Simulation summary

Crystal	Symmetry	System	Functional	Result
monoclinic HgZn7Se8	Pm, no. 6	substitutional P impurity at the Se site (site 3 of 8), sublattice concentration 1/16	DFT-r2SCAN	a-axis length 6.976 Å; length of lattice vector b 4.027 Å; c 13.46 Å; average bond length at the dopant site (4 nearest neighbors) 2.348 Å; atomic volume change ΔΩ/Ω_0 -1.051 %
A15 Mo3Ir	-	substitutional Hf impurity at the Mo site, doped with 8.33% hafnium	DFT-r2SCAN	a-axis length 4.998 Å; average bond length at the dopant site (14 nearest neighbors) 2.927 Å; atomic volume change ΔΩ/Ω_0 1.896 %